{"formula": "hydroxylated bixbyite Y2O3(111), OH_br density = 3.1 nm⁻² (br = bridging)", "case": "reaction O-H* + WF6 → O-WF5* + HF (first ligand exchange), surface cell area 1.94 nm²", "xc": "transition-state theory on RPBE//r2SCAN+rVV10", "remark": "r2SCAN+rVV10 missed its lab check on barriers; a higher saddle may lie on the way; a more strongly bound state lies off this path; other bonds change too", "log10 k_ads→TS (k in s⁻¹) at 100 °C": -8.2, "log10 k_ads→TS (k in s⁻¹) at 200 °C": -3.8, "log10 k_ads→TS (k in s⁻¹) at 300 °C": -1.0, "log10 k_ads→TS (k in s⁻¹) at 400 °C": 1.0}
{"formula": "bare r-TiO2(110) (rutile phase)", "case": "In atom (in C2H6In; bonded to 2 C, and to 2 O of the surface) of the adsorbed product of the step InMe3 → InMe2* + Me*, adsorbate coverage of 0.87 per nm²", "xc": "r2SCAN ΔSCF on r2SCAN+rVV10 geometries", "remark": "its lab check passed, but had no case like this; its calibration, in a metal, may not carry over; the product may have lower forms", "In 3d5/2 core ionization energy (relative to the vacuum level of the surface with no adsorbate, calibrated using one experimental peak) [eV]": 450.59}